Simulation summary

1. triclinic Ag₂VO₂(AsO₄) (P1̄, No. 2), substitutional Ni on the vanadium site: r2SCAN with HSE06 band edges transition level ε(-3/-2) measured from the VBM 2.09 eV, transition level ε(-3/-2) measured down from the CBM 0.82 eV
2. hexagonal BaGa(BO₃)F₂ (P6₃/m, No. 176), O monovacancy: r2SCAN with HSE06 band edges (remark: further charges may be stable) transition level ε(0/+2) measured from the VBM 3.25 eV, transition level ε(0/+2) measured down from the CBM 3.96 eV
3. 4H-silicon carbide, substitutional In on the C site, Wyck. 2b, frac. coords. 1/3 2/3 0.44: HSE06 (remark: further charges may be stable) transition level ε(+2/+3) measured from the VBM 0.44 eV, transition level ε(+2/+3) measured down from the CBM 2.70 eV, transition level ε(+1/+2) measured from the VBM 1.02 eV, transition level ε(+1/+2) measured down from the CBM 2.12 eV, transition level ε(0/+1) measured from the VBM 1.65 eV, transition level ε(0/+1) measured down from the CBM 1.49 eV
4. zinc-blende aluminum antimonide, substitutional Ti on the Al site: r2SCAN+rVV10 with HSE06 band edges transition level ε(0/+1) measured from the VBM 0.45 eV, transition level ε(0/+1) measured down from the CBM 1.32 eV, transition level ε(-1/0) measured from the VBM 1.04 eV, transition level ε(-1/0) measured down from the CBM 0.72 eV
5. Si2ON2 (Cmc21), interstitial N: DD-RSH-CAM transition level ε(0/+1) measured from the VBM 1.92 eV, transition level ε(0/+1) measured down from the CBM 6.21 eV, transition level ε(-1/0) measured from the VBM 4.54 eV, transition level ε(-1/0) measured down from the CBM 3.60 eV, transition level ε(-3/-1) measured from the VBM 5.70 eV, transition level ε(-3/-1) measured down from the CBM 2.43 eV
6. monoclinic Ge₂TeSe (Pm, No. 6), H in an interstitial position: HSE06 transition level ε(-1/0) measured from the VBM 0.00 eV, transition level ε(-1/0) measured down from the CBM 0.20 eV
7. δ-strontium metasilicate, native Si interstitial: HSE06 (remark: further charges may be stable) transition level ε(-2/-1) measured from the VBM 5.59 eV, transition level ε(-2/-1) measured down from the CBM 0.60 eV
8. tetragonal BeCN₂ (I4̄m2, No. 119), substitutional O on the N site: DD-RSH-CAM transition level ε(-1/+1) measured from the VBM 3.02 eV, transition level ε(-1/+1) measured down from the CBM 3.44 eV, transition level ε(-2/-1) measured from the VBM 5.43 eV, transition level ε(-2/-1) measured down from the CBM 1.03 eV, transition level ε(-3/-2) measured from the VBM 5.78 eV, transition level ε(-3/-2) measured down from the CBM 0.69 eV
9. triclinic Ba₄TiN₄ (P1̄, No. 2), H in an interstitial position: DD-RSH-CAM (remark: further charges may be stable) transition level ε(-1/+1) measured from the VBM 1.33 eV, transition level ε(-1/+1) measured down from the CBM 0.59 eV
10. hexagonal yttrium trifluoride (P6₃/m, No. 176), native Y interstitial: r2SCAN with HSE06 band edges transition level ε(+2/+3) measured from the VBM 7.87 eV, transition level ε(+2/+3) measured down from the CBM 2.56 eV, transition level ε(+1/+2) measured from the VBM 8.15 eV, transition level ε(+1/+2) measured down from the CBM 2.28 eV, transition level ε(0/+1) measured from the VBM 8.21 eV, transition level ε(0/+1) measured down from the CBM 2.22 eV
11. calcite-type ScBO3 (R-3c), C on O's site: HSE06 transition level ε(+3/+4) measured from the VBM 1.45 eV, transition level ε(+3/+4) measured down from the CBM 4.85 eV, transition level ε(+2/+3) measured from the VBM 1.96 eV, transition level ε(+2/+3) measured down from the CBM 4.34 eV, transition level ε(+1/+2) measured from the VBM 3.17 eV, transition level ε(+1/+2) measured down from the CBM 3.13 eV
12. ZnBe3Se4 (P-43m), Zn vacancy: r2SCAN with HSE06 band edges (remark: further charges may be stable) transition level ε(0/+2) measured from the VBM 0.15 eV, transition level ε(0/+2) measured down from the CBM 3.41 eV, transition level ε(-2/-1) measured from the VBM 1.41 eV, transition level ε(-2/-1) measured down from the CBM 2.15 eV
13. zinc-blende boron nitride, C–H defect pair (C_N–Hᵢ): HSE06 transition level ε(-2/0) measured from the VBM 5.40 eV, transition level ε(-2/0) measured down from the CBM 0.40 eV
14. tetragonal Hg₃CdS₄ (I4̄2m, No. 121), substitutional Li on the Hg site, Wyckoff position 4d (0, 0.5, 0.25): HSE06 transition level ε(-1/+1) measured from the VBM 0.33 eV, transition level ε(-1/+1) measured down from the CBM 0.49 eV
15. Ga5As3S3 (Pmm2), As on S's site, site 2h at 0.5 0.34 0.27: HSE06 (remark: further charges may be stable) transition level ε(-1/0) measured from the VBM 0.43 eV, transition level ε(-1/0) measured down from the CBM 1.28 eV
16. triclinic K₃AlP₂ (P1̄, No. 2), substitutional Si on the Al site, site multiplicity 2, Wyckoff letter i, coordinates 0.34, 0.61, 0.99: HSE06 (remark: further charges may be stable) transition level ε(0/+1) measured from the VBM 1.32 eV, transition level ε(0/+1) measured down from the CBM 0.08 eV
17. TeO2 (C2/c), Sb on Te's site: r2SCAN+rVV10 with HSE06 band edges transition level ε(-1/0) measured from the VBM 1.13 eV, transition level ε(-1/0) measured down from the CBM 2.64 eV
18. wurtzite magnesium selenide, substitutional Br on the Se site: r2SCAN+rVV10 with HSE06 band edges transition level ε(0/+1) measured from the VBM 3.62 eV, transition level ε(0/+1) measured down from the CBM 0.07 eV
19. rhombohedral BaSrO₂ (R3̄m, No. 166), Ba monovacancy: r2SCAN with HSE06 band edges transition level ε(-2/-1) measured from the VBM 0.97 eV, transition level ε(-2/-1) measured down from the CBM 3.03 eV
20. tetragonal DyBi₂O₄I (P4/mmm, No. 123), substitutional Sn on the Bi site: r2SCAN with HSE06 band edges (remark: 4f levels left out) transition level ε(0/+1) measured from the VBM 0.86 eV, transition level ε(0/+1) measured down from the CBM 1.31 eV, transition level ε(-1/0) measured from the VBM 1.25 eV, transition level ε(-1/0) measured down from the CBM 0.92 eV
21. inverse spinel magnesium gallate (P4₁22, No. 91), Mg-on-Ga antisite defect, Wyckoff position 4b at (0.5, 0.24, 0): r2SCAN with HSE06 band edges transition level ε(-1/0) measured from the VBM 1.44 eV, transition level ε(-1/0) measured down from the CBM 3.32 eV
22. chalcopyrite CdGeAs2 (I-42d), interstitial H: HSE06 transition level ε(0/+1) measured from the VBM 0.52 eV, transition level ε(0/+1) measured down from the CBM 0.00 eV
23. alpha-vanadium(V) oxide, substitutional Cl on the O site, reduced coordinates (0.25, 0.1, 0.49), position 4e: HSE06 (remark: further charges may be stable) transition level ε(0/+1) measured from the VBM 2.17 eV, transition level ε(0/+1) measured down from the CBM 1.09 eV
24. monoclinic Hf₃O₃N₂ (Cm, No. 8), N monovacancy, crystallographic site 2a located at 0.82, 0, 0.06: DD-RSH-CAM (remark: further charges may be stable) transition level ε(-1/0) measured from the VBM 4.76 eV, transition level ε(-1/0) measured down from the CBM 0.60 eV